With PBEsol, we obtain for AuGa₅ (space group P6̄2m) a computed bandgap energy of 0.00 eV.
Calculations on AuBiS2 (space group R-3m) (+1.5% biaxial strain in the (0001) plane) with QSGW yield a computed bandgap energy of 1.48 eV.
With r²SCAN+SOC, we obtain for Cs₂K₃NaH₄F₂ (space group C2) (+1.5% biaxial strain parallel to (001), zero out-of-plane strain) a computed bandgap energy of 3.51 eV.
Calculations on BiTeS (space group P1) with TASK yield a computed bandgap energy of 0.88 eV.
Calculations on In2Al3As3P2 (space group Imm2) with PBEsol yield a computed bandgap energy of 1.08 eV.
With DSH, we obtain for Cd2InGa3O8 (space group R-3m) (on the lattice of Zn2InGa3O8) a computed bandgap energy of 4.75 eV.
Calculations on Na₅H₃F₂ (space group C2/m) with PBEsol yield a computed bandgap energy of 3.88 eV.
With r2SCAN, we obtain for Mg5Zn (space group R32) a computed bandgap energy of 0.00 eV.
In the lab, unstrained SiC (2H, P63mc) shows a band gap of 3.2 eV. With PBEsol, we obtain for wurtzite silicon carbide (under biaxial strain of +1.6% in the (112̄0) plane) a computed bandgap energy of 2.01 eV.
Calculations on ordered Ga₀.₅Al₀.₅Sb (space group R3m) with HSE06 yield a computed bandgap energy of 0.97 eV.
Calculations on hexagonal nickel antimonide with HSE06 yield a computed bandgap energy of 0.00 eV.
Calculations on AlSbO₃ (space group R3m) with M06-HF yield a computed bandgap energy of 10.67 eV.
Calculations on Y3IrNi2 (space group P4/mmm) with HSE03 yield a computed bandgap energy of 0.00 eV.
With r²SCAN+D3(BJ)-ATM+SOC, we obtain for CdHg₄S₃Te₂ (space group Cm) (remark: doubtful: so small a gap may close between the k-points) a computed bandgap energy of 0.03 eV.
With HISS, we obtain for ZrGe₂S₅Te (space group Cm) a computed bandgap energy of 1.40 eV.
With AM05, we obtain for TaWMo₄ (space group Cmmm) a computed bandgap energy of 0.00 eV.
With HSE06+D3, we obtain for CdPSeO2 (space group C2/m) a computed bandgap energy of 2.78 eV.
Calculations on BaAl₂Se₂Te₂ (space group Cccm) (uniaxial strain ∥ [100]: +1%) with HSE06 yield a computed bandgap energy of 2.89 eV.
Calculations on ordered Li₃Sb₀.₅As₀.₅ (space group P4/nmm) (2/2 SL) with HSE06 yield a computed bandgap energy of 1.45 eV.
With HISS, we obtain for AlGe₂Sb (space group I4̄2d) (under biaxial strain of +1.6% in the (001) plane) a computed bandgap energy of 0.91 eV.
Calculations on CdZnIn₄O₈ (space group R3m) (under biaxial strain of -0.8% in the (0001) plane) with HSE06 yield a computed bandgap energy of 2.14 eV.
Experimentally, TaPt (phase not stated) has a band gap of 0 eV (a metal, no gap). With HISS, we obtain for TaPt (space group Cmcm) a computed bandgap energy of 0.00 eV.
With HSE06, we obtain for BaMg₂S₃ (space group Immm) a computed bandgap energy of 2.94 eV.
With HSE06, we obtain for RbAlBr₆ (space group P1) a computed bandgap energy of 3.42 eV.